## GaSb (F-43m) with Zn on 1.56% of the Ga sites (2.7×10²⁰ cm⁻³), periodic array of neutral dopants, at the undoped r2SCAN+rVV10 lattice, no spin-orbit coupling
LAK on r2SCAN geometries results
remark: the same calculation in HSE06 missed its lab check
calculated change in the band gap (undoped host with as many holes in jellium): -0.003 eV
rise of the absorption edge (undoped host with as many holes in jellium): 0.317 eV
optical effective mass (undoped host with as many holes in jellium): 0.311 m_e
unscreened plasma energy (undoped host with as many holes in jellium): 1.10 eV

## amorphous In-Ga-Zn oxide (In:Ga:Zn = 1:4:1), Ga atom (bonded to 4 O; 3.47 Å from the defect) at an O vacancy (charge +2; the missing O was bonded to 3 Ga; nearest metals Ga at 2.4 Å, Ga at 2.7 Å, Ga at 2.9 Å, Ga at 3.3 Å and Ga at 3.5 Å)
r²SCAN results
remark: such values missed their lab check; a learned potential made the glass
quadrupole coupling C_Q of ⁷¹Ga: 13.1 MHz
field-gradient asymmetry η: 0.87

## a shorted capacitor of polar (Pca21) Hf0.5Zr0.5O2 (001) between Mo(110) electrodes, 8 cation planes thick, ordered alloy, bcc Mo strained to fit the film, abrupt single-domain model, polarization counted from cubic fluorite, with Ru in place of the metal of the electrode's first plane at its top interface, at the top electrode
RPBE on r2SCAN+rVV10 geometries results
remark: the same calculation in r2SCAN+rVV10 missed its lab check; an electrode reconstructed; includes any change in the interface's bonding
change in the electron barrier on polarization switching (pointing away from the electrode minus toward it): -0.69 eV

## dissociation of adsorbed Al(N(CH3)2)2(Cp) into Al(N(CH3)2)(Cp) and N(CH3)2, both adsorbed, on Al-terminated NiAl(100)
harmonic transition-state theory on optB88-vdW//rev-vdW-DF2 results
remark: the same calculation in rev-vdW-DF2 missed its lab check on barriers
log10 of the reaction probability per collision from the gas (300 °C): 0.0

## wurtzite gallium mononitride in P6_3mc, Cd-S pair (Cd_Ga–S_N), charge 0, Cs symmetry, local vibrational mode: the 2nd highest of 3, in a phonon gap
r²SCAN results
share of the mode's kinetic energy (on the defect's S): 0.75
share of the mode's kinetic energy (on a Ga 2.23 Å from the defect's S): 0.10
share of the mode's kinetic energy (on a Ga 2.21 Å from the defect's S, the higher in share of 2 such): 0.07
share of the mode's kinetic energy (on a Ga 2.21 Å from the defect's S, the lower in share of 2 such): 0.03
angle of the motion from the c axis (for the defect's S): 25 degrees

## IrSi in Pnma, free-standing 1.94 nm thick (100) film, 21 atomic layers, both faces Si-terminated and cut 1.00 Å above the next Ir layer, 300 K, current along [001]
PBEsol + non-self-consistent spin-orbit coupling on rescaled r2SCAN geometries results
remark: not checked against measurements
ballistic conductance per width: 9.29 G₀/nm
ballistic conductance per cross-sectional area: 0.372 ×10¹⁵ S/m²
ratio to the bulk's ballistic conductance per area: 1.19
ratio to the bulk's conductivity (at the same constant relaxation time): 1.10

## gaseous Ru(CO)4(CNMe), name: tetracarbonyl(methyl isocyanide)ruthenium
binary-encounter-Bethe (BEB) theory on G0W0 levels//ωB97X-D3(BJ) results
remark: not checked against measurements
electron-impact ionization rate coefficient (Maxwellian electrons, kT = 2 eV): 1.1e-15 m³/s
electron-impact ionization rate coefficient (Maxwellian electrons, kT = 3 eV): 6.2e-15 m³/s
electron-impact ionization rate coefficient (Maxwellian electrons, kT = 5 eV): 3.4e-14 m³/s
electron-impact ionization rate coefficient (Maxwellian electrons, kT = 10 eV): 1.7e-13 m³/s

## Na and B co-doped wurtzite ZnO (4.17% and 4.17% of cation sites, respectively), fully relaxed, single Zn44Na2B2O48 SQS
HSE06 on r2SCAN+rVV10 geometries results
remark: this method missed its lab check
calculated band gap (counting any defect levels): 2.56 eV

## elemental silicon (Si) in Fd-3m, aluminum on the silicon site at the undissociated 60° dislocation, Burgers vector 1/2⟨110⟩, line along ⟨110⟩, glide plane (111), core structure: glide set, with a 5/7 ring and its core atoms paired along the line, one defect per 15.4 Å of line
dielectric-dependent r2SCAN hybrid on r2SCAN geometries results
remark: the same calculation in r2SCAN missed its lab check
binding energy to the dislocation (positive if they attract, charge -1): 0.82 eV

## hexagonal lanthanum sesquioxide in P-3m1, F substituting for O (F_O), O site with 6 La ligands, mean bond length 2.73 Å, net spin moment 0 μB when the charge is +1 and 1 μB when it is 0
HSE06 results
remark: the host also self-traps holes; such values missed their lab check
emission width at 0 K (hole capture at charge 0): 0.48 eV

## non-crystalline In-Ga oxide of metal composition In:Ga = 1:5, O atom (bonded to 3 Ga; 2.95 Å from the defect) at an O vacancy with two H 4.2 and 7.2 Å away (charge +2; as one H on metal and a hydroxyl; the missing O was bonded to 3 Ga; the metals nearest to the vacant site are Ga at 1.9 Å, Ga at 2.2 Å, Ga at 2.3 Å, Ga at 3.0 Å and Ga at 3.0 Å)
r²SCAN results
remark: not checked against measurements; a learned potential made the glass; without the cell's charged background, about 0.2 eV higher per unit of positive charge; with the core hole its sign may differ
initial-state O 1s binding-energy shift (relative to its element's mean in the defect-free film): 0.16 eV
initial-state O 1s binding-energy shift (relative to the same atom without the defect): -0.20 eV

## substitutional Cl at a Si site of the coincidence interface joining Si-terminated NiSi2(111) to N-terminated TiN(111), most open Si site, solute density 1/0.88 nm⁻², coincidence cell 7:12, twist 10.9°, ε(TiN) = -2.8%, -2.8%
r²SCAN results
remark: not checked against measurements; an idealized interface, with no sites tried inside the TiN; the solute relaxes over 1 Å off that site
segregation energy from a substitutional site in bulk NiSi2 (negative if bound): -1.65 eV

## bare anatase-phase TiO2 (101) substrate, Ga atom (bonded to 3 C, and to O of the surface) of intact adsorbed GaMe3, θ = 0.86 nm⁻²
PBEsol ΔSCF on r2SCAN+rVV10 geometries results
remark: its lab check passed, but had no case like this; its calibration, in a metal, may not carry over
core-level Ga 2p3/2 binding energy (from the vacuum level of the adsorbate-free surface, calibrated to one measured line): 1121.24 eV

## gaseous SiF(OH)2, name: fluorodihydroxosilicon
binary-encounter-Bethe (BEB) theory on G0W0 levels//ωB97X-D3(BJ) results
remark: this method missed its lab check
peak total electron-impact ionization cross section: 7.71 Å²

## a-InGaZnO (In:Ga:Zn = 3:2:1), O atom (bonded to 3 In and 1 Ga at 1.91 to 2.29 Å), defect-free, melt-quenched sample 7
r²SCAN results
remark: such values missed their lab check; a learned potential made the glass
quadrupole coupling C_Q of ¹⁷O: 3.10 MHz
field-gradient asymmetry η: 0.52

## gas-phase protolysis Pt(CH3)2(NH2)Cp + NH3 → Pt(CH3)(NH2)2Cp + CH4
transition-state theory with Eckart tunneling on ωB97M-V//ωB97X-D3(BJ) results
remark: this method missed its lab check on rates
log10 of the rate constant in cm³ molecule⁻¹ s⁻¹ (100 °C, high-pressure limit): -38.0
log10 of the rate constant in cm³ molecule⁻¹ s⁻¹ (200 °C, high-pressure limit): -33.1
log10 of the rate constant in cm³ molecule⁻¹ s⁻¹ (300 °C, high-pressure limit): -29.7
log10 of the rate constant in cm³ molecule⁻¹ s⁻¹ (400 °C, high-pressure limit): -27.3